Relaxed structures from a DFT study of atomic H adsorbed on Si-terminated Mo3Si(110) precovered with 11.8 O per nm²

They can include metastable forms and reference structures, such as a clean host or a free molecule. Learned potentials proposed many of the starting structures, and made any amorphous part.

A slab (HMo48O16Si24), relaxed in rev-vdW-DF2 with the first 32 atoms held:
89
Lattice="11.9807 0 0 -3.9936 11.2955 0 0 0 22.5" pbc="T T F"
Si 5.99 0 6
Si 9.984 1.412 6
Si 1.997 2.824 6
Si 5.99 4.236 6
Si -1.997 5.648 6
Si 1.997 7.06 6
Si 5.99 8.472 6
Si -1.997 9.884 6
Mo 0.499 0.706 6.865
Mo 3.494 0.706 6.865
Mo -0.499 3.53 6.865
Mo 8.486 3.53 6.865
Mo 4.493 6.354 6.865
Mo 7.488 6.354 6.865
Mo 0.499 9.178 6.865
Mo 3.494 9.178 6.865
Mo 7.987 0.706 7.729
Mo 5.99 2.118 7.729
Mo 3.994 3.53 7.729
Mo 1.997 4.942 7.729
Mo 0 6.354 7.729
Mo -1.997 7.766 7.729
Mo 7.987 9.178 7.729
Mo 5.99 10.589 7.729
Mo 1.498 2.118 8.594
Mo 10.483 2.118 8.594
Mo 6.489 4.942 8.594
Mo 9.485 4.942 8.594
Mo 2.496 7.766 8.594
Mo 5.491 7.766 8.594
Mo -1.498 10.589 8.594
Mo 1.498 10.589 8.594
Si 0.051 4.236 9.437
Si 0.022 0.015 9.491
Si 3.96 1.436 9.469
Si 7.951 2.817 9.472
Si 4.001 5.647 9.46
Si 7.964 7.064 9.486
Si 0.016 8.449 9.453
Si 3.984 9.902 9.49
Mo 9.41 0.683 10.346
Mo 6.466 0.769 10.332
Mo 5.463 3.512 10.346
Mo 2.532 3.576 10.335
Mo 1.466 6.337 10.31
Mo -1.467 6.407 10.315
Mo -2.533 9.13 10.356
Mo 6.504 9.246 10.354
Mo 10.027 3.514 11.002
Mo 0.006 10.528 11.029
Mo 4.034 7.735 11.123
Mo 0.002 2.08 11.225
Mo 8.094 4.932 11.158
Mo 6.014 6.293 11.231
Mo 2.043 9.219 11.211
Mo 2.028 0.593 11.333
Mo 0.446 4.936 12.019
Mo 4.508 2.028 12.099
Mo -0.522 7.603 12.14
Mo 8.517 7.619 12.101
Mo 7.452 10.667 12.134
Mo 7.443 2.058 12.178
Mo 3.458 4.999 12.154
Mo 4.473 10.71 12.179
Si 1.878 2.915 12.733
Si 2.153 7.15 12.743
Si 5.971 4.276 12.812
Si 5.805 8.498 12.756
O 8.746 5.734 13.068
O -2.653 10.877 13.122
O 11.361 1.269 13.151
O 2.779 1.645 13.231
Si 9.97 2.169 13.229
O 6.733 7.221 13.213
Si -1.29 9.933 13.224
O 2.601 10.009 13.197
Si 10.089 4.801 13.256
Si 1.228 10.936 13.268
O 4.533 3.817 13.505
O -1.891 8.402 13.532
O 8.717 1.11 13.555
O 5.748 1.193 13.551
O 7.212 3.575 13.572
O 1.888 4.333 13.585
O -0.648 5.881 13.55
O 5.981 9.913 13.602
H 1.849 7.238 14.212
O 10.07 3.479 14.281
O -0.032 10.388 14.251

A slab (HMo48O16Si24), relaxed in rev-vdW-DF2 with the first 32 atoms held:
89
Lattice="11.9807 0 0 -3.9936 11.2955 0 0 0 22.5" pbc="T T F"
Si 5.99 0 6
Si 9.984 1.412 6
Si 1.997 2.824 6
Si 5.99 4.236 6
Si -1.997 5.648 6
Si 1.997 7.06 6
Si 5.99 8.472 6
Si -1.997 9.884 6
Mo 0.499 0.706 6.865
Mo 3.494 0.706 6.865
Mo -0.499 3.53 6.865
Mo 8.486 3.53 6.865
Mo 4.493 6.354 6.865
Mo 7.488 6.354 6.865
Mo 0.499 9.178 6.865
Mo 3.494 9.178 6.865
Mo 7.987 0.706 7.729
Mo 5.99 2.118 7.729
Mo 3.994 3.53 7.729
Mo 1.997 4.942 7.729
Mo 0 6.354 7.729
Mo -1.997 7.766 7.729
Mo 7.987 9.178 7.729
Mo 5.99 10.589 7.729
Mo 1.498 2.118 8.594
Mo 10.483 2.118 8.594
Mo 6.489 4.942 8.594
Mo 9.485 4.942 8.594
Mo 2.496 7.766 8.594
Mo 5.491 7.766 8.594
Mo -1.498 10.589 8.594
Mo 1.498 10.589 8.594
Si 0.037 4.228 9.43
Si 0.029 0.015 9.494
Si 3.959 1.436 9.476
Si 7.954 2.823 9.453
Si 4.003 5.659 9.466
Si 7.971 7.073 9.472
Si 0.013 8.443 9.458
Si 3.994 9.882 9.491
Mo 9.414 0.678 10.349
Mo 6.469 0.788 10.333
Mo 5.445 3.515 10.321
Mo 2.52 3.571 10.323
Mo 1.461 6.314 10.3
Mo -1.467 6.39 10.326
Mo 6.509 9.241 10.348
Mo -2.517 9.121 10.37
Mo 10.023 3.497 11.005
Mo -0.007 10.545 11.03
Mo 8.089 4.928 11.124
Mo 0.005 2.082 11.236
Mo 6.036 6.3 11.203
Mo 4.01 7.7 11.203
Mo 2.045 9.261 11.194
Mo 2.029 0.608 11.353
Mo 4.518 2.121 12.145
Mo 0.446 4.943 12.052
Mo 8.522 7.586 12.111
Mo 7.474 10.683 12.143
Mo 7.388 2.056 12.207
Mo 3.527 4.984 12.156
Mo -0.563 7.558 12.213
Mo 4.474 10.673 12.186
Si 1.89 2.943 12.738
Si 6.045 4.242 12.72
Si 1.859 7.215 12.704
Si 5.928 8.556 12.711
O 8.655 5.652 13.094
O -2.644 10.904 13.145
O 11.335 1.262 13.16
Si 9.92 2.126 13.2
O 3.409 6.844 13.203
O 6.696 7.203 13.214
Si -1.297 9.933 13.243
O 2.608 10.006 13.195
O 2.789 1.68 13.255
Si 10.023 4.745 13.256
Si 1.23 10.94 13.259
O 8.665 1.063 13.548
O 5.773 1.189 13.561
H 7.123 3.441 13.579
O 4.654 3.846 13.558
O 1.948 4.368 13.581
O -0.742 5.818 13.596
O -1.925 8.422 13.583
O 6.008 9.936 13.618
O 9.94 3.421 14.28
O -0.027 10.405 14.251

A slab (HMo48O16Si24), relaxed in rev-vdW-DF2 with the first 32 atoms held:
89
Lattice="11.9807 0 0 -3.9936 11.2955 0 0 0 22.5" pbc="T T F"
Si 5.99 0 6
Si 9.984 1.412 6
Si 1.997 2.824 6
Si 5.99 4.236 6
Si -1.997 5.648 6
Si 1.997 7.06 6
Si 5.99 8.472 6
Si -1.997 9.884 6
Mo 0.499 0.706 6.865
Mo 3.494 0.706 6.865
Mo -0.499 3.53 6.865
Mo 8.486 3.53 6.865
Mo 4.493 6.354 6.865
Mo 7.488 6.354 6.865
Mo 0.499 9.178 6.865
Mo 3.494 9.178 6.865
Mo 7.987 0.706 7.729
Mo 5.99 2.118 7.729
Mo 3.994 3.53 7.729
Mo 1.997 4.942 7.729
Mo 0 6.354 7.729
Mo -1.997 7.766 7.729
Mo 7.987 9.178 7.729
Mo 5.99 10.589 7.729
Mo 1.498 2.118 8.594
Mo 10.483 2.118 8.594
Mo 6.489 4.942 8.594
Mo 9.485 4.942 8.594
Mo 2.496 7.766 8.594
Mo 5.491 7.766 8.594
Mo -1.498 10.589 8.594
Mo 1.498 10.589 8.594
Si 4.025 9.888 9.436
Si 3.988 1.381 9.498
Si 8.006 2.819 9.504
Si -0.021 4.266 9.496
Si 4.001 5.646 9.49
Si 7.977 7.059 9.464
Si -0.04 8.489 9.455
Si -3.977 11.262 9.46
Mo 6.548 0.742 10.347
Mo 9.471 0.658 10.31
Mo 1.461 6.341 10.331
Mo -1.489 6.398 10.324
Mo -2.532 9.146 10.345
Mo 6.498 9.205 10.274
Mo 5.46 3.465 10.356
Mo 2.52 3.595 10.363
Mo 0.012 2.091 11.033
Mo 2.034 9.194 11.002
Mo 8.007 4.953 11.148
Mo 2.013 0.734 11.237
Mo 6 6.36 11.189
Mo 3.973 7.786 11.187
Mo 9.994 3.437 11.319
Mo 0.093 10.581 11.28
Mo 4.505 2.048 12.135
Mo 0.59 5.024 12.145
Mo 3.459 5.059 12.107
Mo -0.439 7.764 12.092
Mo 4.667 10.616 12.133
Mo 7.421 10.571 12.056
Mo 7.521 2.036 12.161
Mo 8.402 7.85 12.158
Si 6.209 4.186 12.757
Si 9.737 5.658 12.787
Si 5.936 8.397 12.792
Si -2.115 10.01 12.763
O 4.81 0.212 13.093
O 3.345 6.987 13.1
O 2.633 1.597 13.176
O 9.358 2.484 13.162
Si 1.313 2.602 13.237
O 5.301 5.478 13.184
Si 1.976 7.896 13.239
Si 2.149 10.527 13.209
Si 10.775 1.617 13.288
O -1.149 4.547 13.261
O -0.652 9.495 13.253
O 7.412 0.273 13.51
O 0.752 6.807 13.546
O -2.082 7.13 13.512
O 10.221 0.072 13.581
O 5.994 2.772 13.6
O 1.901 4.133 13.554
O 8.543 9.483 13.611
O 0.07 2.092 14.269
H 5.805 8.253 14.283
O 2.1 9.222 14.265

A slab (HMo48O16Si24), relaxed in rev-vdW-DF2 with the first 32 atoms held:
89
Lattice="11.9807 0 0 -3.9936 11.2955 0 0 0 22.5" pbc="T T F"
Si 5.99 0 6
Si 9.984 1.412 6
Si 1.997 2.824 6
Si 5.99 4.236 6
Si -1.997 5.648 6
Si 1.997 7.06 6
Si 5.99 8.472 6
Si -1.997 9.884 6
Mo 0.499 0.706 6.865
Mo 3.494 0.706 6.865
Mo -0.499 3.53 6.865
Mo 8.486 3.53 6.865
Mo 4.493 6.354 6.865
Mo 7.488 6.354 6.865
Mo 0.499 9.178 6.865
Mo 3.494 9.178 6.865
Mo 7.987 0.706 7.729
Mo 5.99 2.118 7.729
Mo 3.994 3.53 7.729
Mo 1.997 4.942 7.729
Mo 0 6.354 7.729
Mo -1.997 7.766 7.729
Mo 7.987 9.178 7.729
Mo 5.99 10.589 7.729
Mo 1.498 2.118 8.594
Mo 10.483 2.118 8.594
Mo 6.489 4.942 8.594
Mo 9.485 4.942 8.594
Mo 2.496 7.766 8.594
Mo 5.491 7.766 8.594
Mo -1.498 10.589 8.594
Mo 1.498 10.589 8.594
Si 0.036 4.228 9.432
Si 0.027 0.015 9.486
Si 3.956 1.437 9.472
Si 7.948 2.828 9.453
Si 3.995 5.664 9.463
Si 7.987 7.064 9.472
Si 0.013 8.442 9.462
Si 4.002 9.882 9.481
Mo 9.416 0.667 10.347
Mo 6.47 0.799 10.34
Mo 5.437 3.521 10.297
Mo 2.526 3.576 10.321
Mo 1.451 6.314 10.344
Mo -1.475 6.395 10.335
Mo 6.52 9.242 10.344
Mo -2.518 9.131 10.37
Mo 9.998 3.493 11.005
Mo -0.013 10.554 11.025
Mo 2.058 9.272 11.149
Mo -0.007 2.082 11.222
Mo 8.06 4.911 11.196
Mo 6.05 6.301 11.182
Mo 4.038 7.716 11.176
Mo 2.026 0.629 11.355
Mo 0.403 4.874 12.035
Mo 4.516 2.116 12.131
Mo 3.583 4.976 12.149
Mo 8.542 7.612 12.13
Mo 7.478 10.675 12.144
Mo 7.369 2.074 12.168
Mo -0.585 7.606 12.242
Mo 4.456 10.625 12.155
Si 1.909 2.973 12.727
Si 6.078 4.194 12.743
Si 1.904 7.206 12.654
Si 5.938 8.559 12.707
O 11.32 1.262 13.147
O 8.702 5.698 13.114
O -2.652 10.92 13.148
Si 9.908 2.13 13.187
O 3.428 6.843 13.195
O 6.706 7.205 13.203
Si -1.314 9.942 13.249
O 2.583 9.963 13.185
Si 1.228 10.933 13.244
O 2.776 1.692 13.25
Si 10.041 4.754 13.26
O 8.634 1.088 13.506
O 5.774 1.182 13.544
O 4.667 3.841 13.572
O 1.951 4.403 13.567
O -0.702 5.813 13.59
O -1.96 8.435 13.616
O 6.006 9.946 13.609
H 0.901 7.653 13.758
O -0.034 10.409 14.244
O 9.934 3.424 14.271

A slab (Mo48O16Si24), relaxed in rev-vdW-DF2 with the first 32 atoms held:
88
Lattice="11.9807 0 0 -3.9936 11.2955 0 0 0 22.5" pbc="T T F"
Si 5.99 0 6
Si 9.984 1.412 6
Si 1.997 2.824 6
Si 5.99 4.236 6
Si -1.997 5.648 6
Si 1.997 7.06 6
Si 5.99 8.472 6
Si -1.997 9.884 6
Mo 0.499 0.706 6.865
Mo 3.494 0.706 6.865
Mo -0.499 3.53 6.865
Mo 8.486 3.53 6.865
Mo 4.493 6.354 6.865
Mo 7.488 6.354 6.865
Mo 0.499 9.178 6.865
Mo 3.494 9.178 6.865
Mo 7.987 0.706 7.729
Mo 5.99 2.118 7.729
Mo 3.994 3.53 7.729
Mo 1.997 4.942 7.729
Mo 0 6.354 7.729
Mo -1.997 7.766 7.729
Mo 7.987 9.178 7.729
Mo 5.99 10.589 7.729
Mo 1.498 2.118 8.594
Mo 10.483 2.118 8.594
Mo 6.489 4.942 8.594
Mo 9.485 4.942 8.594
Mo 2.496 7.766 8.594
Mo 5.491 7.766 8.594
Mo -1.498 10.589 8.594
Mo 1.498 10.589 8.594
Si 0.04 4.222 9.43
Si 0.025 0.014 9.494
Si 3.954 1.437 9.468
Si 7.95 2.816 9.473
Si 3.999 5.641 9.458
Si 7.968 7.057 9.489
Si 0.014 8.445 9.453
Si 3.983 9.899 9.485
Mo 9.41 0.678 10.345
Mo 6.466 0.767 10.329
Mo 5.453 3.512 10.347
Mo 1.464 6.319 10.26
Mo -1.448 6.4 10.331
Mo 6.509 9.243 10.35
Mo 2.523 3.585 10.354
Mo -2.525 9.116 10.361
Mo 10.025 3.509 11.007
Mo 0.007 10.525 11.029
Mo 4.015 7.718 11.124
Mo -0.001 2.08 11.229
Mo 8.086 4.93 11.157
Mo 5.997 6.294 11.236
Mo 2.033 9.215 11.217
Mo 2.027 0.584 11.338
Mo 0.465 4.964 12.047
Mo 4.503 2.027 12.097
Mo 8.51 7.611 12.093
Mo 7.451 10.662 12.134
Mo 7.436 2.057 12.176
Mo 3.414 5.006 12.203
Mo -0.485 7.564 12.194
Mo 4.469 10.701 12.179
Si 1.863 2.886 12.746
Si 2.047 7.108 12.677
Si 5.812 8.502 12.747
Si 5.953 4.276 12.814
O 8.724 5.726 13.063
O -2.658 10.871 13.125
O 11.352 1.26 13.152
O 2.784 1.622 13.226
Si 9.957 2.153 13.229
O 6.719 7.216 13.218
Si -1.291 9.929 13.225
O 2.608 10.023 13.189
Si 10.055 4.774 13.264
Si 1.229 10.94 13.268
O 5.747 1.198 13.549
O 4.524 3.812 13.52
O -1.884 8.401 13.539
O 8.704 1.093 13.551
O 7.201 3.576 13.563
O 1.879 4.281 13.624
O -0.689 5.845 13.578
O 5.986 9.913 13.601
O -0.031 10.393 14.248
O 10.038 3.455 14.29
